The (11-20) surface of MgCdSe2 in P3m1 (6.5 Å film) was studied in PBE, where its mean NN distance equals 2.568 Å, its slab thickness between the outermost nuclei equals 4.706 Å and its separation of the closest pair of atoms equals 2.521 Å. Within PBE, the (001) face of rock salt LuBi (film thickness 15.6 Å) is found to have a mean NN distance of 3.067 Å, a slab thickness between the outermost nuclei of 12.81 Å and a separation of the closest pair of atoms of 2.999 Å. Within PBE, the (100) face of tetragonal BiCuSeO in P4/nmm (film thickness 4.0 Å) is found to have a mean NN distance of 2.245 Å, a slab thickness between the outermost nuclei of 2.180 Å and a separation of the closest pair of atoms of 2.117 Å. Within PBEsol, the (110) face of C49 ZrSi$_2$ (film thickness 10.7 Å) is found to have a mean NN distance of 2.521 Å, a slab thickness between the outermost nuclei of 9.563 Å and a separation of the closest pair of atoms of 2.384 Å. The (10$\bar{1}$0) face of hexagonal MoB$_2$ in P6$_3$/mmc (film thickness 5.0 Å) was studied in PBEsol, where its mean NN distance equals 1.815 Å, its slab thickness between the outermost nuclei equals 3.413 Å and its separation of the closest pair of atoms equals 1.609 Å. A (0001) thin film of Fe$_3$Ni$_2$ (thickness ≈ 8 Å, indexed as {111} in the underlying cubic cell, Ru substituted for the outermost Fe) was studied in PBE, where its mean NN distance equals 2.380 Å, its distance between the outermost atomic planes equals 7.333 Å and its separation between a replacement atom and the closest atom in the rest of the thin film equals 2.436 Å. Within PBE, a (010) thin film of PdNiGeSi (slab thickness of about 12 Å, indexed in the ordered cell, Ge atoms nearest the surface replaced with V) is found to have a mean NN distance of 2.389 Å, a distance between the outermost atomic planes of 10.47 Å and a separation between a replacement atom and the closest atom in the rest of the thin film of 2.405 Å. Within PBEsol, the (0001) face of rhombohedral GaAlO$_3$ in R$\bar{3}$ (film thickness 4.4 Å) is found to have a mean NN distance of 1.807 Å, a slab thickness between the outermost nuclei of 2.760 Å and a separation of the closest pair of atoms of 1.785 Å. Within r2SCAN, the (10$\bar{1}$0) face of trigonal Zr$_2$TaC$_3$ in P$\bar{3}$m1 (film thickness 8.4 Å) is found to have a mean NN distance of 2.165 Å, a slab thickness between the outermost nuclei of 7.205 Å and a separation of the closest pair of atoms of 2.060 Å. Within PBEsol, the (0001) face of trigonal Ce$_2$O$_3$ in P$\bar{3}$m1 (film thickness 17.8 Å) is found to have a mean NN distance of 2.356 Å, a slab thickness between the outermost nuclei of 16.12 Å and a separation of the closest pair of atoms of 2.290 Å. The (001) face of orthorhombic HfMoSi in Pnma (film thickness 4.1 Å) was studied in PBE, where its mean NN distance equals 2.589 Å, its slab thickness between the outermost nuclei equals 2.414 Å and its separation of the closest pair of atoms equals 2.506 Å. The (010) face of monoclinic ordered AlP$_{0.25}$As$_{0.75}$ in Cm (film thickness 6.0 Å) was studied in r2SCAN, where its mean NN distance equals 2.387 Å, its slab thickness between the outermost nuclei equals 4.415 Å and its separation of the closest pair of atoms equals 2.300 Å. Within PBEsol, a (11$\bar{2}$0) thin film of LiInS$_2$ (slab thickness of about 8 Å, indexed in the ordered cell, S atoms nearest the surface replaced with O) is found to have a mean NN distance of 2.202 Å, a distance between the outermost atomic planes of 6.662 Å and a separation between a replacement atom and the closest atom in the rest of the thin film of 1.829 Å. The (11$\bar{2}$0) face of rhombohedral NaYAsBr in R3m (film thickness 8.2 Å) was studied in LDA, where its mean NN distance equals 2.745 Å, its slab thickness between the outermost nuclei equals 6.582 Å and its separation of the closest pair of atoms equals 2.633 Å. An atomically thin sheet of CdMnBr$_4$ was studied in PBEsol, where its mean NN distance equals 2.684 Å, its distance between the outermost atomic planes equals 3.089 Å, its unit cell dimension a equals 3.880 Å, its cell parameter along the b axis equals 6.757 Å and its average distance from Br to its 3 nearest neighbors equals 2.717 Å. Within PBEsol, the (110) surface of Ta2GaAl in Pmmm (11.6 Å film) is found to have a mean NN distance of 2.762 Å, a slab thickness between the outermost nuclei of 9.759 Å and a separation of the closest pair of atoms of 2.721 Å.